Task: estimate the DFT (LDA) result for monoclinic NiPdPt$_2$Fe$_2$ (Cm, No. 8) (under uniaxial strain of +3.6% in the [100] direction).
Answer: net spin moment 1.19 μ_B/atom

Q: What does TPSS give for HfMoN2F2 (P-4m2)?
A: The net spin moment is 0.33 μ_B/atom.